Computed values

AgAu₂ScSi₂ (space group Amm2) by HSE03 -> density of states within about 0.4 eV of the Fermi level 0.220 states/eV per atom
C₅Zr₆ (space group C2/m), in the Ti₆C₅ lattice by DFT (PBEsol) -> density of states within about 0.4 eV of the Fermi level 0.252 states/eV per atom
Hf₂Pt₉Ti (space group P3̄m1), -1.5% biaxial strain parallel to (0001) by DFT-LDA -> density of states within about 0.4 eV of the Fermi level 0.474 states/eV per atom
AuPt2 (space group C2/m), on the lattice of AuCu2 by HSE06 hybrid DFT -> density of states within about 0.4 eV of the Fermi level 0.856 states/eV per atom
CdLa₄MgPt₄ (space group C2/m) by HSE06 hybrid DFT -> density of states within about 0.4 eV of the Fermi level 0.497 states/eV per atom, highest zone-centre vibration of the computed cell 268.9 cm⁻¹
Cu2Ti4SbP5 (space group Fmm2) by HSE06 hybrid DFT -> density of states within about 0.4 eV of the Fermi level 0.339 states/eV per atom
CoCr₃Sn₂ (space group P4mm) by r2SCAN meta-GGA (remark: doubtful) -> density of states within about 0.4 eV of the Fermi level 0.570 states/eV per atom, spin polarisation near the Fermi level 30.48 %, largest spin moment on one atom 2.911 μB
In₃LiMn₄Sn₄ (space group I4mm) by r2SCAN meta-GGA -> density of states within about 0.4 eV of the Fermi level 0.425 states/eV per atom, spin polarisation near the Fermi level -18.89 %, highest zone-centre vibration of the computed cell 321.7 cm⁻¹, largest spin moment on one atom 3.930 μB
CMoNZr (space group P31m) by AM05 -> density of states within about 0.4 eV of the Fermi level 0.455 states/eV per atom
Sc3NiAl4 (space group Im-3m) by DFT (PBEsol) -> density of states within about 0.4 eV of the Fermi level 0.681 states/eV per atom, highest zone-centre vibration of the computed cell 375.6 cm⁻¹
Ge₄Pb₃Si₄Sn (space group P1) by LAK -> density of states within about 0.4 eV of the Fermi level 0.066 states/eV per atom
4Hb-TaS2 (space group P63/mmc), +1% biaxial strain in the (0001) plane by r²SCAN+D3(BJ) -> density of states within about 0.4 eV of the Fermi level 0.529 states/eV per atom, energy relative to the unstrained cell 2.996 meV/atom, mean in-plane stress, positive in tension 2.444 GPa